wurtzite gallium mononitride, As replacing Ga, total magnetic moment 1 μB for q = +1 and 0 μB for q = 0 by HSE06 + one-dimensional multiphonon theory (remark: one charge is never the lowest (negative U); one vibration describes it poorly; from an extrapolated curve; such values missed their lab check badly, and real capture can be far faster) => direct multiphonon capture cross-section at 300 K (hole capture at charge 0) 5e-20 cm², direct multiphonon capture cross-section at 150 K (hole capture at charge 0) 1.7e-20 cm², direct multiphonon capture cross-section at 450 K (hole capture at charge 0) 1.6e-19 cm², direct multiphonon capture coefficient at 300 K (hole capture at charge 0) 5.1e-13 cm³/s, activation energy of the capture cross-section near 300 K (hole capture at charge 0) 0.06 eV
monoclinic hafnium(IV) oxide (space group P21/c, monoclinic), interstitial N atom, N↑ − N↓ equivalent to 0 μB at q = +1 and 1 μB at q = 0, higher-lying local minimum at q = 0 by HSE06 + one-dimensional multiphonon theory (remark: depends on the cell's size; from an extrapolated curve; near or past the s-wave limit, so it only shows fast capture; such values missed their lab check badly, and real capture can be far faster) => direct multiphonon capture cross-section at 300 K (electron capture at charge +1) 4.9e-14 cm², direct multiphonon capture cross-section at 150 K (electron capture at charge +1) 3.4e-14 cm², direct multiphonon capture cross-section at 450 K (electron capture at charge +1) 6.2e-14 cm², direct multiphonon capture coefficient at 300 K (electron capture at charge +1) 4.5e-07 cm³/s, activation energy of the capture cross-section near 300 K (electron capture at charge +1) 0.02 eV
4H-carborundum, interstitial Mo atom, total magnetic moment 3 μB for q = +3 and 2 μB for q = +2 by HSE06 + one-dimensional multiphonon theory (remark: the spin is unsure; the repulsion is overstated; such values missed their lab check badly, and real capture can be far faster) => direct multiphonon capture cross-section at 300 K (hole capture at charge +2) 2e-20 cm², direct multiphonon capture cross-section at 150 K (hole capture at charge +2) 8.1e-22 cm², direct multiphonon capture cross-section at 450 K (hole capture at charge +2) 8.5e-20 cm², direct multiphonon capture coefficient at 300 K (hole capture at charge +2) 1.8e-13 cm³/s, activation energy of the capture cross-section near 300 K (hole capture at charge +2) 0.10 eV
beta-Si3N4 (space group P63/m), Se on N's site, on the N site with 3 Si neighbours at a mean 1.73 Å, net spin 0 μB at charge +1 and 1 μB at charge 0, in a metastable form at charge +1 by HSE06 + one-dimensional multiphonon theory (remark: one charge is never the lowest (negative U); one vibration describes it poorly; from an extrapolated curve; near or past the s-wave limit, so it only shows fast capture; such values missed their lab check badly, and real capture can be far faster) => direct multiphonon capture cross-section at 300 K (electron capture at charge +1) 2.7e-13 cm², direct multiphonon capture cross-section at 150 K (electron capture at charge +1) 5e-13 cm², direct multiphonon capture cross-section at 450 K (electron capture at charge +1) 1.8e-13 cm², direct multiphonon capture coefficient at 300 K (electron capture at charge +1) 3.7e-06 cm³/s, activation energy of the capture cross-section near 300 K (electron capture at charge +1) -0.02 eV